Compound	Symmetry	System	Method	Result
PbPu	Cmmm	-	MACE-MPA-0 (machine-learned potential)	shear modulus (Hill average) 26.50 GPa; Young's modulus (Hill average) 69.48 GPa; highest zone-centre vibration of the computed cell 99.71 cm⁻¹; Poisson's ratio (Hill average) 0.311; longitudinal speed of sound in a polycrystal 2.682 km/s; transverse speed of sound in a polycrystal 1.405 km/s
PbSi4	Imm2	on the lattice of SnSi4	r²SCAN	shear modulus (Hill average) 50.80 GPa; Young's modulus (Hill average) 126.8 GPa; Poisson's ratio (Hill average) 0.248; longitudinal speed of sound in a polycrystal 5.689 km/s; transverse speed of sound in a polycrystal 3.294 km/s; elastic Debye temperature 384.6 K